Formula	Symmetry	Method	Result
titanium tin sulfide Ti₂SnS₄	No. 12	DFT-r2SCAN	unscreened free-electron (Drude) plasma energy 2.99 eV; smallest principal value of unscreened ħω_p 2.06 eV; lowest plasmon energy 19.50 eV; αs (opaque sample) 60 %; visible light transmission (VLT) through a 10 nm film 46 %; width of the hyperbolic region 0.00 eV
Hf-Au-In compound Hf₂Au₂In	No. 136	DFT-r2SCAN	unscreened free-electron (Drude) plasma energy 2.48 eV; smallest principal value of unscreened ħω_p 1.79 eV; lowest plasmon energy 13.06 eV; LSPR quality factor −ε′/ε″ (λ = 633 nm) 0.01; αs (opaque sample) 43 %; visible light transmission (VLT) through a 10 nm film 20 %
Ba2PdPt3	R-3m	DFT-r2SCAN	unscreened free-electron (Drude) plasma energy 2.50 eV; smallest principal value of unscreened ħω_p 1.88 eV; lowest plasmon energy 11.29 eV; αs (opaque sample) 48 %; visible light transmission (VLT) through a 10 nm film 20 %; width of the hyperbolic region 0.00 eV
scandium niobium antimonide ScNbSb	No. 139	DFT-r2SCAN	unscreened free-electron (Drude) plasma energy 3.48 eV; smallest principal value of unscreened ħω_p 3.25 eV; lowest plasmon energy 17.45 eV; LSPR quality factor −ε′/ε″ (λ = 633 nm) 0.12; αs (opaque sample) 46 %; visible light transmission (VLT) through a 10 nm film 29 %
L10 CuAu	P4/mmm	DFT-r2SCAN	unscreened free-electron (Drude) plasma energy 8.78 eV; smallest principal value of unscreened ħω_p 8.53 eV; LSPR quality factor −ε′/ε″ (λ = 633 nm) 1.3; αs (opaque sample) 21 %; visible light transmission (VLT) through a 10 nm film 42 %; width of the hyperbolic region 0.00 eV
Ir2In3	P-3m1	DFT-r2SCAN	unscreened free-electron (Drude) plasma energy 5.38 eV; smallest principal value of unscreened ħω_p 4.19 eV; lowest plasmon energy 12.59 eV; LSPR quality factor −ε′/ε″ (λ = 633 nm) 0.17; αs (opaque sample) 42 %; visible light transmission (VLT) through a 10 nm film 38 %
Ca2Ir4PtB4	Fmmm	DFT-r2SCAN	unscreened free-electron (Drude) plasma energy 2.17 eV; smallest principal value of unscreened ħω_p 1.60 eV; lowest plasmon energy 16.37 eV; αs (opaque sample) 49 %; visible light transmission (VLT) through a 10 nm film 24 %; width of the hyperbolic region 0.02 eV
manganese boride Mn₃B₄	No. 71	DFT-r2SCAN	unscreened free-electron (Drude) plasma energy 3.92 eV; smallest principal value of unscreened ħω_p 3.13 eV; αs (opaque sample) 44 %; visible light transmission (VLT) through a 10 nm film 24 %; width of the hyperbolic region 0.00 eV; average interband ε₂ between 800 and 2500 nm 34
Zr-Ag-In compound ZrAgIn	No. 187	DFT-r2SCAN	unscreened free-electron (Drude) plasma energy 2.40 eV; smallest principal value of unscreened ħω_p 1.94 eV; lowest plasmon energy 12.97 eV; LSPR quality factor −ε′/ε″ (λ = 633 nm) 0.05; αs (opaque sample) 46 %; visible light transmission (VLT) through a 10 nm film 29 %
Y-Pt-In compound Y₃Pt₄In₇	No. 12	DFT-r2SCAN	unscreened free-electron (Drude) plasma energy 3.60 eV; smallest principal value of unscreened ħω_p 2.62 eV; lowest plasmon energy 12.79 eV; LSPR quality factor −ε′/ε″ (λ = 633 nm) 0.49; αs (opaque sample) 37 %; visible light transmission (VLT) through a 10 nm film 28 %
ScMn₂SiC	No. 63	DFT-r2SCAN	unscreened free-electron (Drude) plasma energy 2.93 eV; smallest principal value of unscreened ħω_p 2.42 eV; lowest plasmon energy 18.85 eV; αs (opaque sample) 49 %; visible light transmission (VLT) through a 10 nm film 25 %; width of the hyperbolic region 0.00 eV
HfTa5Nb6	Immm	DFT-r2SCAN	unscreened free-electron (Drude) plasma energy 6.63 eV; smallest principal value of unscreened ħω_p 5.97 eV; lowest plasmon energy 13.80 eV; LSPR quality factor −ε′/ε″ (λ = 633 nm) 0.59; αs (opaque sample) 31 %; visible light transmission (VLT) through a 10 nm film 37 %